First-principles data

At the r2SCAN+rVV10 on rev-vdW-DF2 geometries level, an ordered monolayer of the phosphonic acid C4H11O3P (R-PO(OH)2 → RPO3H* + ½ H2, R = butyl) on unmodified RuAl (110) surface (surface density 3.19 molecules per nm², 2 in each cell) (remark: not checked against measurements; r2SCAN+rVV10's magnetism here may be an artefact) shows an average reaction energy per adsorbate (uncoated surface and gas as reference, negative = favourable) of -2.36 eV and a work function of the bare surface of 4.82 eV.
At the rev-vdW-DF2 level, the Ti monomer on monolayer MoTe2 (remark: the same calculation in r2SCAN+rVV10 missed its lab check on metal adatoms; a closer site of lower spin may have been missed) shows an atomic adsorption energy with respect to the isolated atom (negative means binding) of -2.021 eV.
At the DD-r2SCAN level, the complex formed by titanium incorporated on the magnesium sublattice and fluorine incorporated on the oxygen sublattice (Ti_Mg–F_O) in magnesium monoxide (ground-state configuration in each charge state) (remark: the supercell may bias an open shell's anisotropy; a doubtful electronic state; not checked against measurements) shows a minimum principal component of the elastic dipole tensor for q = 0 (positive = expansive) of 6.0 eV, a P_2 (q = 0), elastic dipole tensor eigenvalue with P_1 ≤ P_2 ≤ P_3 (positive for expansion) of 9.0 eV and a maximum eigenvalue of the elastic dipole tensor P_ij for q = 0 (positive = expansive) of 9.0 eV.
At the G0W0@ωB97X-D3(BJ)//ωB97X-D3(BJ) level, gaseous Ta(NtBu)Br (name: bromo(tert-butylimido)tantalum) (remark: not checked against measurements; a ground state's spin is unsure; spin-contaminated) shows an E_B of occupied level 7 (numbered from the HOMO, degenerate levels grouped) of 13.2 eV, an E_B of occupied level 8 (numbered from the HOMO, degenerate levels grouped) of 14.0 eV, an E_B of occupied level 9 (numbered from the HOMO, degenerate levels grouped) of 15.3 eV, an E_B of occupied level 10 (numbered from the HOMO, degenerate levels grouped) of 15.5 eV, an E_B of occupied level 11 (numbered from the HOMO, degenerate levels grouped) of 17.8 eV and an E_B of occupied level 12 (numbered from the HOMO, degenerate levels grouped) of 22.4 eV.